When the complex formed by zirconium replacing aluminum and a hydrogen interstitial defect in wurtzite AlN (charge +1, spin 1/2, about Cs symmetry, nucleus: Al with 4 N at 1.88 to 1.90 Å, 3.63 Å from the atom with the most spin) is calculated with DD-PBE0 on HSE06 geometries (remark: this charge is never the stable one; the sign means little, as η is near 1), the ²⁷Al quadrupolar coupling constant is -1.69 MHz.